DFT results

Compound & System & Theory & Remark & Mean Bader charge of the interlayer's F atoms [e] & Shortest F-Si distance [Å] & Shortest F-Pd distance [Å] \\
\hline
Pd3Si-terminated Fe2P-type Pd2Si(0001) / 7.4 F atoms per nm² / Pd3Si2-terminated Fe2P-type Pd2Si(0001) junction & layers from bottom to top, close-packed rows in parallel, the two leads related by a twin & DFT-r2SCAN & an idealized interface; a lower structure may exist & -0.88 & 1.62 & 2.38 \\